Computed values

1. Mg2ZnGa in I4/mcm: r²SCAN formation enthalpy -0.10 eV/atom
2. CsGaTe2 in C2/c: DD-RSH-CAM with spin-orbit coupling calculated bandgap 2.58 eV
3. Ba7Cd2Zn4Hf4O21 in Cmmm, #65: a fit to the RPA's screening (on r²SCAN's bands) screening parameter μ 1.34 Å⁻¹
4. KAuAl2Te4 (potassium gold aluminum telluride) in I41/acd, #142: HSE calculated minimum direct band gap 2.29 eV
5. Sc2Pt2SnTe in I-42d: r²SCAN magnetization M 0.00 μB/atom
6. Sr2SbI in R-3m, temperature: 900, bands: hse06, carriers: electrons, doping: 19: AMSET without the carriers' screening of phonons (r²SCAN's bands fitted to HSE06's, with spin-orbit coupling) AMSET-predicted Seebeck coefficient α at 900 K for 10¹⁹ cm⁻³ electron doping -443 μV K⁻¹, (S²σ)_max (n-type, T = 900 K, AMSET) 13.4 μW/(cm K²), n-type PF_max at 900 K (AMSET, best axis) 14.0 μW/(cm K²), ratio of the maximum n-type power factor along the best axis to the worst-axis power factor at the same carrier concentration (AMSET, 900 K) 1.1, zT_max (n-type, 900 K, assumed κ_lat) 0.69
7. B5C2 in C2/c, #15: r²SCAN+rVV10 volumetric mass density 2.71 g cm⁻³, energy above the convex hull of competing phases 52 meV/atom, atomization energy per atom 6.77 eV/atom
8. Ba2Bi2O (barium bismuth oxide) in Pccm, #49: r²SCAN formation enthalpy -1.43 eV/atom
9. SrHf15O31 (strontium hafnium oxide) in P1, #1: r²SCAN shear elastic modulus 87 GPa, elastic modulus 227 GPa
10. zircon-type titanium orthosilicate: r²SCAN+U bulk modulus B 246 GPa
11. bismuth dioxide in P63/mmc, #194: r²SCAN formation enthalpy -0.72 eV/atom
12. WMoS4 (tungsten molybdenum sulfide) in Pmma, #51: r²SCAN+rVV10 shear elastic modulus 41 GPa, elastic modulus 100 GPa
13. MoNOF7 in P1, #1: HSE calculated minimum direct band gap 4.88 eV
14. AcZrNbO6 (actinium zirconium niobium oxide) in Pna21, #33: PBE0, of the electrons alone, at long wavelengths optical birefringence 0.084, refractive index (RI) 2.093
15. TlSbSe2 in P-1, #2: HSE calculated minimum direct band gap 1.38 eV, calculated electronic band gap E_g with SOC included 1.26 eV; vs observed: TlSbSe2 (monoclinic, P21): band gap = 0.82 eV (single crystal)
16. WMoB4 in Pmmn, (012) surface: r²SCAN electron work function 4.59 eV